DFT results

Task: estimate the B3LYP-D3(BJ) result for SiHCl2NH2···NH2(CH3).
Answer: elongation of the donor bond 1.62 pm

Q: What does B3LYP-D3(BJ) give for SiHCl2OH···N≡C(C2H5)?
A: The elongation of the donor bond is 1.50 pm.

Task: estimate the B3LYP-D3(BJ) result for hydrogen-bonded SiH3OH···SH(CH3).
Answer: elongation of the donor bond 1.15 pm

Task: estimate the B3LYP-D3(BJ) result for hydrogen-bonded SiH3OH···N≡C(CH3).
Answer: elongation of the donor bond 1.11 pm

Task: estimate the B3LYP-D3(BJ) result for hydrogen-bonded SiHCl2OH···N≡C(OCH3).
Answer: elongation of the donor bond 1.74 pm